GGA-PBEsol predicts that In replacing Li in LiSr4Mg (I422, #97) (1 of 4 replaced) has a cell parameter a of 8.515 Å, a lattice constant c of 7.009 Å, an average distance from the dopant site to its 10 nearest neighbors of 3.529 Å and a ΔV/V (per-atom volumes) of -0.672 %.
r²SCAN predicts that As replacing Sn in ordered Sn0.125Ge0.625Si0.25 (P3m1, #156) (1 of 4 replaced) has a cell parameter a of 4.020 Å, a lattice constant c of 13.25 Å, an average distance from the dopant site to its 4 nearest neighbors of 2.509 Å and a ΔV/V (per-atom volumes) of -1.078 %.